LiH(100)/LaCuO2(01-12) heterojunction by r2SCAN+rVV10 with HSE06 band edges => valence band step from LaCuO2 to LiH 0.389 eV, conduction band step from LaCuO2 to LiH 0.535 eV
NaF(100)/Sr3GeO(010) heterojunction by r2SCAN+rVV10 with HSE06 band edges => valence band step from Sr3GeO to NaF -6.78 eV, conduction band step from Sr3GeO to NaF 1.40 eV
P-4m2 Ga2AsP(100) [zincblende (110)] on P42/mnm MnF2(110) by r2SCAN+rVV10 with HSE06 band edges => valence band step from MnF2 to Ga2AsP 2.07 eV, conduction band step from MnF2 to Ga2AsP -0.987 eV
F-43m GaN(110) on F-43m SiC(110) by r2SCAN+rVV10 with HSE06 band edges => valence band step from SiC to GaN -0.872 eV, conduction band step from SiC to GaN -0.0918 eV [experiment: the interface of GaN with SiC: valence band offset = 0.48 eV (in size, (0001) face, type II, capacitance-voltage); the interface of SiC with GaN: conduction band offset = 0.62 eV (in size, on 6H-SiC, type-II)]
MgO(100)/InGaAs2(001) [zincblende (100)] heterojunction by r2SCAN+rVV10 with HSE06 band edges => valence band step from InGaAs2 to MgO -3.21 eV, conduction band step from InGaAs2 to MgO 2.93 eV
Bi2O2Se(112)/AgCd2GaS4(110) heterojunction by r2SCAN+rVV10 with HSE06 band edges => valence band step from AgCd2GaS4 to Bi2O2Se -0.0539 eV, conduction band step from AgCd2GaS4 to Bi2O2Se -1.33 eV
AlAs(110)/AlInAs2(112) [zincblende (110)] heterojunction by r2SCAN+rVV10 with HSE06 band edges => valence band step from AlInAs2 to AlAs -0.507 eV, conduction band step from AlInAs2 to AlAs 0.0745 eV
ZnTe(110)/cubic CuI(110) heterojunction by r2SCAN+rVV10 with HSE06 band edges => valence band step from CuI to ZnTe 0.103 eV, conduction band step from CuI to ZnTe -0.419 eV
I41/amd ZrSiO4(100) on Fm-3m PbS(110) by r2SCAN+rVV10 with HSE06 band edges => valence band step from PbS to ZrSiO4 -3.63 eV, conduction band step from PbS to ZrSiO4 2.41 eV
hexagonal CdSe(0001)A/Ca2AsI(0001) heterojunction by r2SCAN+rVV10 with HSE06 band edges => valence band step from Ca2AsI to CdSe -1.52 eV, conduction band step from Ca2AsI to CdSe -2.17 eV
CaZrO3(010)/GaP(110) heterojunction by r2SCAN+rVV10 with HSE06 band edges => valence band step from GaP to CaZrO3 -3.13 eV, conduction band step from GaP to CaZrO3 0.286 eV
P63mc ZnO(10-10) on P42/nmc HfO2(001) by r2SCAN+rVV10 with HSE06 band edges => valence band step from HfO2 to ZnO 1.36 eV, conduction band step from HfO2 to ZnO -2.42 eV [experiment: the interface of HfO2 with ZnO: conduction band offset = 2.29 eV (HfO2's edge is the higher)]
CdF2(110)/AlInN2(100) [wurtzite (11-20)] heterojunction by r2SCAN+rVV10 with HSE06 band edges => valence band step from AlInN2 to CdF2 -3.71 eV, conduction band step from AlInN2 to CdF2 -0.998 eV
GaAs(110)/Bi2Al4O9(100) heterojunction, fit 2 by r2SCAN+rVV10 with HSE06 band edges => valence band step from Bi2Al4O9 to GaAs 2.38 eV, conduction band step from Bi2Al4O9 to GaAs -0.177 eV
cubic La2O3(110)/AlInP2(112) [zincblende (110)] heterojunction by r2SCAN+rVV10 with HSE06 band edges => valence band step from AlInP2 to La2O3 -2.24 eV, conduction band step from AlInP2 to La2O3 0.486 eV
NaCl(100)/Ba2MgWO6(100) heterojunction by r2SCAN+rVV10 with HSE06 band edges => valence band step from Ba2MgWO6 to NaCl 0.00820 eV, conduction band step from Ba2MgWO6 to NaCl 2.40 eV
ZnSe(100)/tetragonal ZrO2(001) heterojunction by r2SCAN+rVV10 with HSE06 band edges => valence band step from ZrO2 to ZnSe 3.76 eV, conduction band step from ZrO2 to ZnSe 0.413 eV
Fm-3m CaO(100) on Cmcm InPO4(010) by r2SCAN+rVV10 with HSE06 band edges => valence band step from InPO4 to CaO 2.35 eV, conduction band step from InPO4 to CaO 3.13 eV
Fm-3m LiBr(100) on P-43m Cu3NbS4(100) by r2SCAN+rVV10 with HSE06 band edges => valence band step from Cu3NbS4 to LiBr -1.27 eV, conduction band step from Cu3NbS4 to LiBr 2.29 eV
R-3c Al2O3(0001) on R3m Sb2TeSe2(0001) by r2SCAN+rVV10 with HSE06 band edges => valence band step from Sb2TeSe2 to Al2O3 -1.92 eV, conduction band step from Sb2TeSe2 to Al2O3 5.77 eV
AgBr(100)/hexagonal CuAlO2(10-10) heterojunction by r2SCAN+rVV10 with HSE06 band edges => valence band step from CuAlO2 to AgBr 0.0895 eV, conduction band step from CuAlO2 to AgBr -1.47 eV
MgCl2(0001)/InSb(110) heterojunction by r2SCAN+rVV10 with HSE06 band edges => valence band step from InSb to MgCl2 -4.43 eV, conduction band step from InSb to MgCl2 2.48 eV
F-43m AlP(100) on Fm-3m HoN(100) by r2SCAN+rVV10 with HSE06 band edges (remark: 4f levels left out) => valence band step from HoN to AlP -0.0350 eV, conduction band step from HoN to AlP 1.40 eV
F-43m GaAs(100) on I41/a BaWO4(001) by r2SCAN+rVV10 with HSE06 band edges => valence band step from BaWO4 to GaAs 4.71 eV, conduction band step from BaWO4 to GaAs -0.199 eV
Ar(110)/BeSe(110) heterojunction by r2SCAN+rVV10 with HSE06 band edges => valence band step from BeSe to Ar -4.72 eV, conduction band step from BeSe to Ar 2.35 eV
SrO(100)/TaON(100) heterojunction by r2SCAN+rVV10 with HSE06 band edges => valence band step from TaON to SrO 1.42 eV, conduction band step from TaON to SrO 3.11 eV
Fm-3m Li2S(110) on Fd-3m Ge(110), fit 2 by r2SCAN+rVV10 with HSE06 band edges => valence band step from Ge to Li2S -3.15 eV, conduction band step from Ge to Li2S 0.499 eV
TiO2(101) [I41/amd]/V2MoO8(010) heterojunction, fit 2 by r2SCAN+rVV10 with HSE06 band edges => valence band step from V2MoO8 to TiO2 -0.532 eV, conduction band step from V2MoO8 to TiO2 1.11 eV
NaCl(100)/Ba2NF(10-14) heterojunction by r2SCAN+rVV10 with HSE06 band edges => valence band step from Ba2NF to NaCl -4.09 eV, conduction band step from Ba2NF to NaCl 0.760 eV
BaZnO2(0001)/4H SiC(10-10) heterojunction by r2SCAN+rVV10 with HSE06 band edges => valence band step from SiC to BaZnO2 -1.54 eV, conduction band step from SiC to BaZnO2 -0.696 eV
Bi2In4S9(100)/tetragonal BaTiO3(100) heterojunction by r2SCAN+rVV10 with HSE06 band edges => valence band step from BaTiO3 to Bi2In4S9 1.58 eV, conduction band step from BaTiO3 to Bi2In4S9 0.603 eV
Pm-3m SrZrO3(110) on F-43m GaAs(110) by r2SCAN+rVV10 with HSE06 band edges => valence band step from GaAs to SrZrO3 -3.16 eV, conduction band step from GaAs to SrZrO3 0.384 eV